Simulation summary

a free-standing (010) film of 7 cation layers cut from θ (C2/m) Al2O3 (indexed on a 11.8 × 2.9 × 5.6 Å cell, bare) was studied in r2SCAN+rVV10 (remark: not checked against measurements), where its surface stress along the 5.61 Å cell edge (tensile positive) equals -0.37 N/m, its diagonal component of the surface stress tensor perpendicular to the 5.61 Å lattice vector (tension taken as positive) equals 3.41 N/m and its shear surface stress abs(f12) (axis 1 along the 5.61 Å lattice vector) equals 0.58 N/m.